Computed values

* Sr2SiO4 (space group Fddd), Sn substituting for Si, 1 in 6: vdW-DF-cx (remark: doubtful: it includes the strain energy of another functional's geometry) substitution energy E_sub 5.1 eV